Within DFT (LDA), L12 TiPd3 (Pm-3m) (+2.4% biaxial strain in the (111) plane, other dimensions held) is found to have a min. optical phonon freq. at Γ (imag. as negative) of 117.7 cm-1. Within rVV10, Hf4NbS8Te2 (P3m1) (+2% uniaxial strain along [11-20]) is found to have an atomic volume of 24.0 A^3/atom. Within DFT-PBEsol, CuMg4S5 (No. 71) is found to have a density of electronic states g(E) within roughly 0.2 eV on either side of the Fermi level of 0.370 states/eV per atom. NaAgGaAlO4 (I-4) (I-4 order with 33% unlike pairs) was studied in SevenNet-l3i5 (machine-learned potential), where its ΔHf equals -1.88 eV atom⁻¹. Within DFT-r2SCAN, CrMn3V2 (No. 166) (remark: without LO-TO splitting) is found to have a highest Γ-point phonon frequency of 414 cm-1. Within SOGGA, BaCaNbO6Sc (No. 146) (same cell size and shape as BaSrScNbO6) (remark: doubtful) is found to have a direction-averaged hole mass mh (harmonic mean) of 3.259 m_e. Within DFT-HSE06, Pb2ZnO2Cl2 (C2/m) is found to have a computed energy gap of 3.54 eV. Within rev-vdW-DF2, CrS4Se2V2 (No. 156) (under biaxial strain of +0.75% in the (0001) plane) is found to have an atomic volume of 18.3 A^3/atom. Within DFT-HSE06, orthorhombic silver aluminate (+1.5% uniaxial deformation along [010], cell otherwise fixed) is found to have a computed direct gap Eg,dir of 2.654 eV and a median optical transition energy E_med of 9.921 eV. Al2Ga3N3Sb2 (No. 8) was studied in DFT-r2SCAN, where its ΔHf equals -0.37 eV atom⁻¹. Within DFT-PBEsol, Ca2LaAg2Ga7 (R-3m) is found to have an atomic volume of 19.7 A^3/atom. AlIrLi2 (No. 139) (same cell size and shape as MgIrLi2) was studied in DFT-r2SCAN, where its average distance from each atom to its closest neighbor equals 2.706 Å and its mean distance between the aluminum site and the 12 closest atoms equals 2.739 Å.